First-principles data

Crystal & Symmetry & Theory & Result \\
\hline
Sc$_5$Mg & Cm & r²SCAN & average Bader volume of Sc 22.5 Å^3; average Bader volume of Mg 23.8 Å^3 \\
Sc$_{14}$HfIn & P4/mmm & r²SCAN & absolute value of eQV_zz/h at the indium nucleus 1.98 MHz; max. NQR freq. (In) 0.331 MHz \\
NbCoRhCu & F-43m & r²SCAN & number of 4d electrons per niobium atom in filled states 4.3; centre of gravity of the occupied Nb 4d states with respect to the Fermi energy -2.98 eV; number of 3d electrons per cobalt atom in filled states 7.8; centre of gravity of the occupied Co 3d states with respect to the Fermi energy -2.06 eV; number of 4d electrons per rhodium atom in filled states 8.3; centre of gravity of the occupied Rh 4d states with respect to the Fermi energy -3.14 eV \\
Mg$_2$HfZn$_6$ & Immm & r²SCAN & reflectivity (450 nm) 65 %; reflectivity (550 nm) 67 %; reflectivity (633 nm) 69 %; reflectivity (650 nm) 69 % \\
Ba$_3$YAl$_2$O$_8$ & P2/c & r²SCAN & mean atomic volume 15.9 A^3/atom \\
CsSrH2F & P4/mmm & r²SCAN & formation enthalpy -1.54 eV per atom \\
TiCo$_2$B$_4$ & Immm & r²SCAN & formation enthalpy -0.58 eV per atom \\
Zr$_5$Rh & P4/mmm & r²SCAN & shortest Zr–Rh bond length 2.84 Å; first-neighbor distance r(Zr–Zr) 3.13 Å \\
BaBe$_2$VF$_8$ & R-3 & r²SCAN+U & site-resolved magnetic moment (V) 2.31 μB \\
La2ZnPtO6 & P21/c & GW (G₀W₀@r²SCAN) & computed energy band gap 3.41 eV \\
KGdMnS$_3$ & Cmcm & HSE06 & computed smallest direct gap 3.09 eV \\
TlNiNpSe$_3$ & P2$_1$/m & r²SCAN+rVV10 & number of 5f electrons per neptunium atom in filled states 4.1; centre of gravity of the occupied Np 5f states with respect to the Fermi energy -0.75 eV; number of 4p electrons per selenium atom in filled states 4.5; centre of gravity of the occupied Se 4p states with respect to the Fermi energy -2.93 eV \\
ZnPtO$_3$ & R-3 & r²SCAN & rate of change of the band gap with pressure 14.0 meV/GPa; computed hydrostatic deformation potential of the gap (dE_g/dlnV) -2.46 eV; computed a$_V$ (lowest direct gap) -2.75 eV; bulk modulus (K) 176 GPa \\
Rb2Mg(SO4)2·6H2O & P21/c & r²SCAN & rate of change of the band gap with pressure 174 meV/GPa; computed hydrostatic deformation potential of the gap (dE_g/dlnV) -4.58 eV; computed a$_V$ (lowest direct gap) -4.60 eV; bulk modulus (K) 26.4 GPa \\
C12H14N2O7S & P-1 & r²SCAN+rVV10 shifted to the HSE06 gap & photon energy at which the direct absorption coefficient reaches 1 μm⁻¹ 3.50 eV; computed offset of the absorption onset above the band gap 0.19 eV; photon energy at which the direct absorption coefficient reaches 10 μm⁻¹ 3.56 eV; optical absorption coefficient for vertical transitions at a wavelength of 589 nm 0.00 per μm; ideal solar cell efficiency for a 0.5 μm thick absorber with direct absorption only 1.5 % \\
Co3PdN & Pm-3m & r²SCAN & C$_{abs}$/V of a small sphere in water (400–700 nm) 15 μm²/μm³; C$_{abs}$/V of a small sphere in water (700–1350 nm) 4.1 μm²/μm³ \\